Compound	Space group	Case	Theory	Remark	Result
wolframite-type MgMoO4	-	at 4 GPa	PBEsol	without LO-TO splitting	maximum zone-center phonon frequency (no LO-TO splitting) 902 1/cm
AuRh	#70	-	OFR2	-	electronic density of states near the Fermi level (within about 0.4 eV) 1.155 states/eV per atom; spin polarization P close to the Fermi level -8.37 %; maximum local spin moment 0.843 Bohr magnetons